## YNbN2 (R-3m)
PET-OMAD-S (machine-learned potential) results
bulk modulus: 229 GPa